Calculated properties

At the DFT-LDA level, tetragonal Hf<sub>4</sub>Ni<sub>3</sub>Zn in #123 (remark: doubtful: it includes the strain energy of another functional's geometry) shows a formation energy from the elements of -0.4 eV/atom. According to rev-vdW-DF2, rhombohedral ZrSHCl in #160 has a formation energy from the elements of -1.5 eV/atom.